Crystal & Space group & System & Functional & Remark & Result \\
\hline
Ru$_4$MnV$_5$ & P4/mmm, No. 123 & (110) surface plane, 8.3 Å thick film & HSE12s & doubtful: it includes the strain energy of another functional's geometry & specific surface energy 2.79 J/m^2 \\
MgCdHgTe3 & P-4m2 & neutral Mg-on-Hg antisite (site 2 of 2), 24-atom cell, from the pure elements & r2SCAN & - & energy of formation -1.72 eV \\
NiCo & P-6m2, No. 187 & (11-20) surface plane, 4.9 Å thick film & BEEF-vdW & - & specific surface energy 2.42 J/m^2 \\
InBa$_3$Sb$_2$O$_9$ & P-3m1, No. 164 & - & AM05 & - & DOS near E$_F$ (about ±0.4 eV) 0.056 states/eV per atom \\
Cr$_2$W$_3$N$_5$ & P-6m2, No. 187 & Ti substitutional on W (Ti$_\text{W}$) (site 2 of 2), on 1 of 12 sublattice sites & r2SCAN & - & DOS near E$_F$ (about ±0.4 eV) 0.667 states/eV per atom \\
Ir$_3$ZrMg$_2$ & Cmmm, No. 65 & - & BEEF-vdW & - & DOS near E$_F$ (about ±0.4 eV) 0.306 states/eV per atom \\
CdAg & Pm-3m, No. 221 & (110) surface plane, 14.1 Å thick film & PET-MAD-S 1.6 (machine-learned potential) & - & specific surface energy 0.79 J/m^2 \\
InAl3As4 & P3m1 & neutral Al vacancy (site 3 of 3), 32-atom cell, from the pure elements & r2SCAN & - & energy of formation 4.22 eV \\
ordered CdS$_{0.25}$Te$_{0.75}$ & Amm2, No. 38 & As substitutional on Te (As$_\text{Te}$) (site 2 of 2), on 1 of 12 sublattice sites & AM05 & doubtful: it includes the strain energy of another functional's geometry & substitutional energy 1.38 eV \\
VMgN$_2$ & R-3m, No. 166 & - & r2SCAN & - & cell volume per atom 9.2 Å³ per atom \\
Au$_3$TlO$_6$ & C2/m, No. 12 & - & rVV10 & - & lowest optical-branch frequency at the BZ center (negative for an imaginary mode) 35.84 cm⁻¹ \\
Cu$_2$PtRh & R3m, No. 160 & (11-20) surface plane, 5.3 Å thick film & PBEsol & - & DOS near E$_F$ (about ±0.2 eV) 1.228 states/eV per atom \\
Co2NiCu & R3m & (11-20) surface, 7.4 Å film & PBEsol & - & average nearest-neighbor distance ⟨d$_{NN}$⟩ 2.362 angstrom; film thickness (nucleus to nucleus) 6.138 angstrom; shortest interatomic contact 2.316 angstrom \\
Zn$_2$SrRb$_2$Se$_2$S$_2$ & Cm, No. 8 & - & PBEsol & - & electron band mass 0.24 m0 \\
perovskite scandium chromite & - & (001) surface plane, 10.0 Å thick film & HISS & not the ground state; doubtful: it includes the strain energy of another functional's geometry & specific surface energy 1.98 J/m^2 \\
PtPdCa$_2$O$_6$ & P312, No. 149 & - & HSE06 & - & cell volume per atom 13.6 Å³ per atom \\